Relaxed structures from a DFT study of interstitial O near the interface of amorphous HfO2 on amorphous InGaZnO4

They can include metastable forms and reference structures, such as a clean host or a free molecule. Learned potentials proposed many of the starting structures, and made any amorphous part.

A periodic cell (Ga20Hf40In20O161Zn20), relaxed in r2SCAN:
261
Lattice="11 0 0 0 11 0 0 0 26.3517" pbc="T T T"
O 7.845 0.842 0.077
Zn 6.478 4.939 0.076
O 5.999 8.385 0.124
In 1.705 9.341 0.249
O 4.418 5.666 0.448
O 5.083 0.114 0.484
Ga 0.85 4.338 0.704
O 3.4 8.243 0.663
O 10.419 5.646 0.918
Zn 5.215 2.046 1.004
In 9.641 2.073 0.951
O 0.178 8.026 1.146
O 7.597 9.681 1.578
Zn 6.989 7.559 1.662
O 7.14 5.443 1.798
In 4.804 9.561 1.818
In 1.889 1.051 1.932
O 0.672 2.812 1.947
In 9.681 9.56 1.888
O 0.725 10.335 1.854
Zn 7.236 0.563 2.029
O 1.847 5.341 1.984
O 3.636 2.174 2.213
Ga 8.982 5.497 2.221
In 3.633 6.593 2.212
O 8.802 7.435 2.348
O 6.57 2.382 2.411
Ga 0.625 6.755 2.445
O 9.233 0.811 2.659
O 9.213 3.666 2.688
O 5.33 7.757 2.807
O 3.178 10.443 2.847
Zn 2.956 3.796 2.917
Zn 6.2 4.181 3.009
O 1.965 7.813 3.117
O 5.831 10.841 3.392
O 4.499 4.89 3.5
Ga 1.583 9.601 3.583
Zn 4.239 0.942 3.712
O 10.469 5.928 3.662
Zn 8.121 2.43 3.842
In 0.086 3.852 3.801
O 10.355 9.297 3.947
O 1.214 0.638 4.107
In 9.132 7.594 4.534
In 10.188 0.385 4.616
O 1.979 3.986 4.595
O 7.651 6.012 4.593
In 5.78 7.195 4.777
Ga 6.83 10.387 4.838
O 6.757 3.295 5.033
O 3.658 6.826 4.974
O 7.296 8.664 4.99
O 8.157 0.697 5.226
O 10.202 2.631 5.213
O 3.737 1.734 5.392
O 2.047 9.436 5.443
In 3.624 4.814 5.576
Ga 7.248 4.822 5.926
In 2.015 0.635 6.092
Zn 5.42 2.173 6.071
Ga 2.986 8.021 6.144
O 5.969 0.098 6.329
O 5.614 5.597 6.352
O 9.914 7.532 6.494
O 10.954 10.755 6.513
O 4.752 8.478 6.721
Zn 0.383 8.814 6.781
Ga 10.632 3.066 6.952
Ga 7.728 0.988 7.086
O 0.066 4.78 7.443
O 8.331 4.903 7.418
O 1.818 7.452 7.431
Ga 4.87 10.153 7.472
O 0.995 1.935 7.618
O 3.253 4.494 7.599
Ga 9.755 6.111 7.601
O 6.458 2.262 7.703
Zn 5.542 6.972 7.741
O 3.132 10.731 7.708
O 9.185 2.178 7.771
Zn 1.729 5.628 8.116
O 8.448 10.606 8.073
In 10.39 0.408 8.453
O 7.189 7.275 8.692
O 0.581 9.553 8.848
In 7.796 3.47 8.933
O 5.736 10.419 9.049
Zn 2.021 2.287 9.17
Ga 4.191 4.535 9.272
O 4.501 6.441 9.271
O 10.251 6.689 9.341
In 7.55 9.198 9.261
Ga 2.366 10.003 9.256
Zn 5.495 1.397 9.443
O 3.932 2.677 9.557
O 6.09 4.477 10.021
O 3.633 8.905 9.994
O 2.389 5.402 10.125
Ga 10.887 8.35 10.083
O 2.15 0.473 10.291
O 7.17 1.961 10.28
O 10.087 0.946 10.42
Ga 3.144 7.146 10.548
O 9.014 3.976 10.594
In 6.324 6.595 10.56
O 9.259 9.05 10.609
Ga 9.625 5.7 10.787
O 1.339 2.762 10.954
O 1.384 7.91 11.078
O 6.475 8.775 11.093
Ga 4.908 9.848 11.095
O 5.059 0.673 11.314
In 8.303 0.647 11.362
Zn 0.646 0.617 11.566
In 3.387 1.839 11.577
O 8.175 6.44 11.626
Zn 6.753 3.34 11.705
Ga 1.699 4.415 11.651
O 10.991 5.22 11.914
O 4.538 6.749 11.888
O 3.492 3.917 12.148
In 9.858 3.231 12.446
In 8.568 8.448 12.556
O 0.268 9.951 12.559
O 4.207 9.412 12.768
O 7.922 2.169 12.888
Ga 4.462 5.226 12.889
Ga 1.046 8.329 12.964
O 8.065 10.504 13.03
O 6.188 4.532 13.147
O 10.771 1.559 13.199
O 2.635 1.01 13.324
O 2.002 6.689 13.444
O 10.379 7.487 13.367
Zn 5.497 8.24 13.458
O 1.17 3.918 13.591
Zn 7.76 5.794 13.716
O 7.199 7.623 13.843
Zn 10.264 10.72 13.95
O 9.38 4.6 13.989
Hf 0.213 5.724 14.131
Zn 3.28 10.319 14.149
Hf 1.429 2.122 14.463
Hf 7.422 0.976 14.622
O 4.253 5.516 14.717
O 1.841 8.857 14.731
O 5.655 2.265 15.059
Hf 2.98 7.132 15.259
O 4.696 8.22 15.299
Hf 5.672 4.242 15.395
O 8.969 10.887 15.39
O 0.667 0.321 15.512
O 8.429 2.361 15.723
O 7.343 5.212 15.684
O 6.089 10.836 15.709
O 2.879 2.624 15.836
O 1.637 5.653 15.827
O 0.091 2.801 15.929
O 10.19 6.017 15.917
O 3.352 10.74 16.048
Hf 9.188 4.268 16.203
Hf 4.526 1.27 16.513
Hf 10.004 1.162 16.573
Hf 5.832 9.042 16.746
Hf 1.298 9.734 16.698
O 7.511 8.051 16.909
O 2.395 7.852 17.124
O 10.8 8.261 17.121
O 5.381 4.288 17.327
Hf 0.596 6.413 17.447
Hf 1.763 3.356 17.471
O 10.877 4.336 17.661
O 10.476 10.605 17.816
O 5.084 7.41 17.884
O 5.868 1.485 18.021
O 8.3 4.613 17.971
Hf 6.744 6.114 18.124
Hf 9.034 8.756 18.118
O 3.481 2.279 18.246
O 9.333 1.985 18.307
O 2.241 10.257 18.332
O 2.111 5.147 18.545
O 5.091 9.932 18.487
O 7.956 10.405 18.536
O 1.037 1.966 18.637
Hf 3.541 8.496 18.983
Hf 5.232 3.228 19.144
O 8.121 7.182 19.178
Hf 9.809 3.788 19.317
O 10.583 6.123 19.323
Hf 9.655 0.422 19.633
Hf 2.579 0.838 19.643
Hf 6.306 0.254 19.717
O 5.838 5.31 19.683
O 1.655 7.768 19.665
O 9.969 8.937 19.962
O 6.845 2.531 20.176
O 4.57 1.271 20.35
Hf 1.385 5.758 20.367
O 0.503 0.174 20.602
O 8.636 4.78 20.575
O 4.259 7.592 20.622
O 2.997 9.925 20.584
O 0.438 4.015 20.7
O 9.676 2.204 20.786
O 4.159 3.831 20.764
O 8.089 0.18 20.896
Hf 9.253 6.705 20.906
Hf 0.79 9.123 21.008
O 2.295 1.976 21.343
O 5.967 9.925 21.398
Hf 4.684 5.724 21.56
O 0.168 7.028 21.745
Hf 0.411 2.191 21.825
Hf 7.527 3.534 21.782
O 7.882 7.833 21.833
O 2.554 5.944 21.976
Hf 4.178 9.233 22.224
Hf 4.135 2.32 22.297
O 6.512 5.198 22.283
Hf 7.877 9.782 22.359
O 2.073 8.711 22.573
O 10.053 9.55 22.555
O 4.013 0.223 22.83
O 6.152 2.369 22.878
O 8.974 5.692 22.872
O 5.038 7.399 23.057
O 4.141 4.276 23.171
O 0.608 0.814 23.436
O 8.651 2.942 23.382
O 0.462 3.388 23.45
Hf 1.551 6.992 23.427
Hf 7.238 6.761 23.565
O 8.496 0.145 23.952
O 7.154 8.816 24.048
Hf 9.836 4.456 24.227
O 3.266 2.134 24.287
Hf 10.374 10.43 24.348
O 3.905 9.26 24.501
O 6.079 0.235 24.578
Hf 7.277 1.865 24.598
O 0.116 6.059 24.581
O 2.933 6.311 24.714
O 5.853 5.883 24.846
Hf 4.085 0.228 24.869
O 0.616 8.662 24.871
Hf 1.195 2.063 24.992
Hf 3.949 4.329 25.123
O 8.439 6.768 25.227
Hf 4.548 7.433 25.288
O 8.301 4.435 25.644
O 5.54 3.108 25.742
Hf 7.263 9.936 25.799
O 10.777 0.826 25.896
O 10.742 3.377 25.859
Hf 10.174 7.329 25.853
O 9.317 9.324 25.902
O 2.246 3.674 26.011
O 2.342 0.402 26.096
O 8.173 3.054 26.076

A periodic cell (Ga20Hf40In20O161Zn20, charge -1, net moment 1 μB), relaxed in r2SCAN:
261
Lattice="11 0 0 0 11 0 0 0 26.3517" pbc="T T T"
O 7.836 0.824 0.063
O 5.947 8.396 0.11
In 1.671 9.33 0.228
O 4.227 5.75 0.404
O 5.072 0.106 0.499
O 3.374 8.278 0.671
In 9.476 2.074 0.847
Ga 1.047 4.253 0.874
Zn 5.25 2.018 1.032
O 10.817 5.664 1.083
O 0.151 8.069 1.111
Zn 6.948 7.425 1.567
O 7.623 9.616 1.559
O 6.993 5.325 1.652
Ga 8.908 5.368 1.735
In 4.82 9.525 1.807
In 9.713 9.583 1.825
O 0.766 10.348 1.873
Zn 7.249 0.491 2.046
In 1.957 1.04 1.964
O 0.869 2.825 2.14
O 8.816 7.232 2.141
O 1.985 5.25 2.239
O 3.731 2.128 2.3
In 3.638 6.554 2.263
O 6.7 2.366 2.353
O 9.284 3.705 2.517
Ga 0.647 6.748 2.46
O 9.241 0.841 2.625
O 5.343 7.706 2.783
O 3.23 10.414 2.885
Zn 6.185 4.133 2.959
Zn 2.975 3.68 3.107
O 1.992 7.836 3.066
O 5.884 10.79 3.401
O 4.546 4.839 3.599
Ga 1.629 9.594 3.57
Zn 4.296 0.866 3.756
Zn 8.221 2.477 3.784
In 0.118 3.981 3.814
O 10.656 6.039 3.869
O 10.257 9.264 3.888
O 1.232 0.581 4.122
In 9.14 7.473 4.427
In 10.196 0.351 4.564
O 7.615 5.946 4.555
In 5.783 7.121 4.746
O 1.973 3.867 4.796
Ga 6.886 10.311 4.843
O 6.834 3.217 5.039
O 3.657 6.811 4.987
O 7.308 8.576 4.951
O 10.153 2.682 5.133
O 8.197 0.627 5.227
O 3.779 1.658 5.425
O 2.016 9.392 5.45
In 3.62 4.809 5.637
Ga 7.247 4.776 5.909
Zn 5.472 2.137 6.034
In 2.015 0.625 6.089
Ga 2.98 8.003 6.162
O 6.014 0.045 6.329
O 5.618 5.548 6.383
O 9.865 7.544 6.469
O 10.947 10.759 6.492
O 4.74 8.462 6.744
Zn 0.348 8.8 6.723
Ga 10.642 3.071 6.878
Ga 7.755 0.972 7.057
O 0.05 4.772 7.444
O 8.322 4.908 7.41
O 1.801 7.445 7.446
Ga 4.874 10.146 7.466
O 0.995 1.944 7.595
Ga 9.751 6.12 7.564
O 6.475 2.236 7.699
O 9.203 2.181 7.726
O 3.236 4.497 7.66
Zn 5.559 6.96 7.732
O 3.138 10.729 7.699
Zn 1.702 5.627 8.128
O 8.46 10.626 8.104
In 10.408 0.426 8.433
O 7.198 7.283 8.692
O 0.581 9.569 8.832
In 7.825 3.46 8.908
Zn 2.041 2.321 9.134
O 5.73 10.416 9.055
Ga 2.362 10.011 9.243
Ga 4.203 4.548 9.296
O 4.521 6.449 9.286
O 10.262 6.697 9.318
In 7.561 9.204 9.255
Zn 5.521 1.409 9.42
O 3.952 2.683 9.555
O 6.107 4.482 10.031
O 3.634 8.914 9.974
O 2.389 5.435 10.15
Ga 10.891 8.358 10.053
O 2.163 0.489 10.274
O 7.195 1.969 10.271
O 10.102 0.972 10.404
Ga 3.148 7.169 10.544
O 9.017 3.987 10.586
In 6.343 6.605 10.555
O 9.273 9.062 10.607
Ga 9.634 5.711 10.76
O 1.369 2.784 10.933
Ga 4.919 9.879 11.049
O 1.382 7.943 11.071
O 6.486 8.795 11.092
O 5.088 0.701 11.302
In 8.326 0.66 11.354
Zn 0.659 0.66 11.545
In 3.405 1.851 11.554
O 8.196 6.456 11.61
Zn 6.769 3.362 11.685
Ga 1.708 4.432 11.655
O 10.983 5.233 11.915
O 4.553 6.774 11.895
O 3.521 3.933 12.129
In 9.85 3.269 12.456
In 8.58 8.47 12.552
O 0.288 10.005 12.563
O 4.197 9.451 12.718
O 7.935 2.197 12.881
Ga 4.483 5.238 12.879
Ga 1.053 8.377 12.952
O 8.121 10.537 13.044
O 10.803 1.614 13.193
O 6.212 4.554 13.155
O 2.68 1.06 13.33
O 1.996 6.735 13.434
O 10.39 7.527 13.374
Zn 5.482 8.239 13.367
O 1.21 3.973 13.577
Zn 7.774 5.821 13.717
O 7.183 7.63 13.791
Zn 10.281 10.779 13.947
O 9.378 4.638 14.009
Hf 0.212 5.758 14.129
Zn 3.325 10.36 14.136
Hf 1.466 2.176 14.454
Hf 7.46 1.032 14.632
O 4.25 5.541 14.704
O 1.868 8.915 14.714
O 5.682 2.318 15.064
Hf 2.985 7.168 15.229
O 4.688 8.263 15.211
Hf 5.68 4.283 15.382
O 9.016 10.962 15.411
O 0.717 0.391 15.514
O 8.46 2.428 15.724
O 7.33 5.287 15.736
O 6.108 10.923 15.694
O 2.904 2.674 15.847
O 1.638 5.69 15.808
O 0.125 2.879 15.898
O 10.193 6.055 15.93
O 3.428 10.772 16.049
Hf 9.19 4.324 16.25
Hf 4.546 1.347 16.54
Hf 10.056 1.25 16.589
O 7.547 8.358 16.663
Hf 5.781 9.124 16.662
Hf 1.332 9.791 16.672
O 10.841 8.33 17.036
O 2.424 7.89 17.101
O 5.377 4.273 17.314
Hf 0.623 6.474 17.425
Hf 1.763 3.387 17.482
O 10.851 4.325 17.694
O 5.108 7.447 17.799
O 10.473 10.649 17.796
Hf 9.019 8.909 17.912
O 8.274 4.642 18.02
O 5.884 1.514 18.061
Hf 6.633 6.083 18.071
O 9.321 2.037 18.3
O 3.481 2.303 18.274
O 2.267 10.288 18.32
O 1.039 1.922 18.546
O 2.094 5.194 18.538
O 5.099 9.935 18.488
O 7.963 10.504 18.523
O 8.06 7.306 18.937
Hf 3.517 8.53 18.977
Hf 5.271 3.253 19.206
O 10.572 6.168 19.209
Hf 9.74 3.844 19.363
Hf 9.629 0.479 19.629
O 5.739 5.364 19.615
O 1.617 7.812 19.621
Hf 6.272 0.195 19.712
Hf 2.554 0.878 19.656
O 9.915 8.931 19.872
O 6.927 2.805 20.235
O 4.624 1.319 20.38
Hf 1.308 5.793 20.362
O 0.494 0.18 20.556
Hf 9.234 6.971 20.592
O 4.193 7.597 20.601
O 2.991 9.957 20.581
O 9.719 2.225 20.749
O 0.43 4.033 20.689
O 8.742 4.981 20.717
O 4.1 3.839 20.765
O 8.051 0.205 20.898
Hf 0.77 9.157 20.994
O 2.263 1.984 21.375
O 5.956 9.856 21.355
Hf 4.52 5.729 21.543
O 0.056 7.047 21.666
Hf 0.374 2.244 21.91
Hf 7.582 3.727 21.932
O 7.933 7.769 21.867
O 2.434 5.95 21.981
O 6.344 5.3 22.155
Hf 4.14 2.343 22.327
Hf 4.126 9.241 22.255
Hf 7.877 9.76 22.33
O 2.021 8.693 22.535
O 10.064 9.562 22.476
O 4.065 0.22 22.823
O 6.186 2.484 22.94
O 4.936 7.373 23.074
O 4.077 4.284 23.198
O 8.828 2.725 23.26
O 0.636 0.788 23.433
O 8.435 5.269 23.357
Hf 7.011 6.768 23.502
Hf 1.397 6.992 23.458
O 0.452 3.376 23.575
O 8.501 0.038 23.937
O 6.983 8.876 23.951
O 3.261 2.087 24.277
Hf 10.416 10.373 24.326
Hf 7.387 1.784 24.506
Hf 9.689 4.239 24.501
O 10.896 6.045 24.496
O 3.842 9.267 24.505
O 6.087 0.229 24.591
O 2.815 6.354 24.677
O 0.596 8.612 24.838
Hf 4.103 0.222 24.891
O 5.821 5.82 24.91
Hf 1.216 2.031 25.035
Hf 3.989 4.336 25.183
O 8.193 7.304 25.159
Hf 4.444 7.404 25.356
O 8.236 3.219 25.692
O 10.735 0.798 25.846
O 5.501 3.092 25.792
Hf 7.282 9.883 25.776
Hf 10.071 7.207 25.935
O 9.355 9.357 25.903
O 2.336 0.399 26.117
O 10.823 3.317 26.072
O 2.325 3.595 26.075
O 8.848 5.514 26.099
Zn 6.833 4.651 26.176

A periodic cell (Ga20Hf40In20O161Zn20), relaxed in r2SCAN:
261
Lattice="11 0 0 0 11 0 0 0 26.3517" pbc="T T T"
O 7.835 0.907 0.065
O 5.992 8.373 0.107
In 1.72 9.326 0.221
O 4.305 5.719 0.429
O 5.129 0.069 0.47
O 3.403 8.25 0.695
Ga 0.965 4.272 0.811
In 9.473 2.114 0.865
Zn 5.234 1.992 1.021
O 10.589 5.611 1.037
O 0.229 8.008 1.111
Zn 6.966 7.44 1.572
O 7.595 9.687 1.551
O 7.146 5.349 1.726
In 4.845 9.529 1.82
In 9.695 9.584 1.834
In 1.919 1.023 1.949
O 0.757 10.308 1.853
Zn 7.252 0.53 2.061
O 0.845 2.829 2.084
O 1.916 5.303 2.107
Ga 8.99 5.465 2.217
O 8.811 7.387 2.209
O 3.697 2.116 2.258
In 3.633 6.57 2.259
O 6.666 2.382 2.35
Ga 0.636 6.716 2.437
O 9.258 0.812 2.618
O 9.261 3.633 2.628
O 5.364 7.71 2.787
O 3.212 10.396 2.861
Zn 2.959 3.706 3.007
Zn 6.185 4.151 2.962
O 1.945 7.788 3.144
O 5.855 10.819 3.408
O 4.514 4.846 3.526
Ga 1.605 9.578 3.573
Zn 4.245 0.875 3.748
O 10.449 5.928 3.686
Zn 8.162 2.434 3.83
In 0.121 3.868 3.826
O 10.311 9.287 3.903
O 1.233 0.599 4.107
O 7.67 5.991 4.534
In 9.144 7.583 4.493
In 10.2 0.373 4.581
O 1.992 3.95 4.701
In 5.804 7.182 4.761
Ga 6.859 10.367 4.851
O 6.786 3.276 5.019
O 3.685 6.829 4.96
O 7.316 8.641 4.985
O 8.178 0.687 5.215
O 10.195 2.635 5.198
O 3.755 1.695 5.411
O 2.041 9.416 5.447
In 3.652 4.823 5.593
Ga 7.274 4.814 5.891
In 2.016 0.624 6.092
Zn 5.44 2.167 6.056
Ga 3.001 8.014 6.14
O 5.998 0.087 6.335
O 5.651 5.604 6.34
O 9.926 7.532 6.466
O 10.953 10.757 6.494
O 4.763 8.48 6.72
Zn 0.393 8.812 6.76
Ga 10.649 3.065 6.936
Ga 7.748 0.996 7.074
O 0.081 4.776 7.441
O 8.348 4.911 7.391
O 1.832 7.443 7.425
Ga 4.878 10.155 7.472
O 1.005 1.932 7.615
O 3.283 4.507 7.614
Ga 9.776 6.116 7.576
O 6.475 2.27 7.692
Zn 5.563 6.976 7.734
O 3.142 10.733 7.704
O 9.199 2.184 7.758
Zn 1.742 5.624 8.114
O 8.461 10.615 8.068
In 10.404 0.412 8.44
O 7.207 7.288 8.685
O 0.594 9.561 8.829
In 7.818 3.481 8.916
O 5.743 10.43 9.051
Zn 2.044 2.294 9.159
Ga 4.212 4.546 9.282
O 4.526 6.45 9.274
O 10.271 6.699 9.319
In 7.567 9.21 9.255
Ga 2.374 10.01 9.252
Zn 5.518 1.415 9.43
O 3.951 2.687 9.554
O 6.113 4.487 10.023
O 3.651 8.914 9.971
O 2.401 5.424 10.128
Ga 10.9 8.358 10.063
O 2.171 0.481 10.289
O 7.195 1.974 10.266
O 10.104 0.957 10.406
Ga 3.157 7.165 10.539
O 9.033 3.988 10.579
In 6.347 6.612 10.553
O 9.279 9.063 10.6
Ga 9.642 5.713 10.764
O 1.367 2.775 10.946
O 1.396 7.94 11.068
O 6.493 8.798 11.087
Ga 4.924 9.877 11.063
O 5.09 0.7 11.307
In 8.323 0.665 11.357
Zn 0.66 0.651 11.555
In 3.41 1.852 11.571
Ga 1.713 4.43 11.647
O 8.199 6.456 11.605
Zn 6.767 3.359 11.689
O 10.997 5.236 11.909
O 4.556 6.773 11.885
O 3.519 3.936 12.13
In 9.859 3.264 12.451
In 8.585 8.469 12.548
O 0.288 9.993 12.563
O 4.204 9.445 12.729
O 7.936 2.197 12.878
Ga 4.481 5.244 12.876
Ga 1.06 8.369 12.954
O 8.116 10.533 13.04
O 6.209 4.554 13.149
O 10.796 1.601 13.195
O 2.676 1.049 13.337
O 2.004 6.729 13.435
O 10.394 7.519 13.364
Zn 5.491 8.245 13.389
O 1.2 3.961 13.577
Zn 7.776 5.819 13.71
O 7.191 7.629 13.791
Zn 10.276 10.765 13.947
O 9.379 4.634 13.998
Hf 0.217 5.753 14.123
Zn 3.321 10.35 14.144
Hf 1.457 2.166 14.455
Hf 7.452 1.021 14.626
O 4.254 5.539 14.702
O 1.867 8.905 14.722
O 5.676 2.308 15.051
Hf 2.989 7.162 15.236
O 4.691 8.259 15.228
Hf 5.681 4.274 15.372
O 9.004 10.946 15.408
O 0.706 0.375 15.518
O 8.453 2.416 15.719
O 7.329 5.282 15.728
O 6.102 10.914 15.698
O 2.896 2.663 15.847
O 1.64 5.684 15.808
O 0.118 2.86 15.905
O 10.192 6.051 15.919
O 3.421 10.761 16.059
Hf 9.188 4.316 16.232
Hf 4.543 1.337 16.529
Hf 10.042 1.232 16.584
O 7.542 8.34 16.686
Hf 5.781 9.121 16.681
Hf 1.327 9.779 16.676
O 10.833 8.321 17.047
O 2.419 7.881 17.111
O 5.375 4.262 17.305
Hf 0.614 6.463 17.418
Hf 1.76 3.38 17.48
O 10.856 4.332 17.678
O 5.104 7.438 17.812
O 10.464 10.643 17.809
Hf 9.018 8.896 17.932
O 8.276 4.631 18.001
O 5.872 1.497 18.06
Hf 6.641 6.078 18.065
O 9.321 2.033 18.298
O 3.477 2.295 18.27
O 2.258 10.279 18.329
O 2.092 5.185 18.541
O 5.098 9.925 18.515
O 7.959 10.495 18.543
O 1.037 1.934 18.576
O 8.065 7.287 18.949
Hf 3.512 8.522 18.977
Hf 5.254 3.24 19.184
O 10.573 6.157 19.22
Hf 9.749 3.842 19.341
Hf 9.614 0.48 19.632
O 5.741 5.345 19.61
O 1.619 7.804 19.645
Hf 6.272 0.203 19.728
Hf 2.554 0.87 19.652
O 9.924 8.907 19.889
O 6.898 2.739 20.224
O 4.603 1.304 20.383
Hf 1.307 5.782 20.357
O 0.469 0.181 20.581
Hf 9.231 6.952 20.61
O 4.199 7.596 20.61
O 2.971 9.946 20.595
O 0.425 4.022 20.691
O 8.706 4.962 20.661
O 9.684 2.238 20.758
O 4.091 3.829 20.756
O 8.054 0.191 20.919
Hf 0.765 9.147 21.006
O 2.262 1.972 21.376
O 5.95 9.869 21.399
Hf 4.525 5.714 21.519
O 0.058 7.031 21.689
O 7.902 7.786 21.842
Hf 0.37 2.221 21.881
Hf 7.583 3.689 21.88
O 2.446 5.937 21.978
O 6.344 5.264 22.145
Hf 4.122 9.23 22.246
Hf 4.133 2.338 22.317
Hf 7.868 9.766 22.37
O 10.044 9.552 22.514
O 2.017 8.682 22.56
O 4.035 0.212 22.828
O 6.174 2.49 22.931
O 4.961 7.367 23.072
O 4.076 4.28 23.192
O 8.507 5.301 23.234
O 8.792 2.726 23.275
O 0.62 0.78 23.443
Hf 7.015 6.736 23.449
O 0.439 3.362 23.546
Hf 1.431 6.966 23.451
O 8.492 0.057 23.989
O 7.091 8.808 24.026
O 3.269 2.096 24.289
Hf 9.692 4.246 24.42
Hf 10.393 10.383 24.35
Hf 7.349 1.861 24.544
O 10.941 6.028 24.526
O 3.868 9.249 24.522
O 6.091 0.255 24.561
O 2.851 6.335 24.695
Hf 4.105 0.217 24.873
O 5.85 5.797 24.901
O 0.594 8.597 24.869
Hf 1.21 2.026 25.021
Hf 3.988 4.324 25.168
O 8.232 7.05 25.193
Hf 4.491 7.385 25.356
O 8.258 3.354 25.703
O 5.532 3.07 25.78
O 8.634 5.779 25.809
Hf 7.251 9.945 25.786
O 10.749 0.793 25.877
Hf 10.152 7.245 25.937
O 9.327 9.301 25.925
O 10.792 3.317 26.02
O 2.292 3.628 26.043
O 2.354 0.391 26.115
Zn 6.793 4.662 26.28
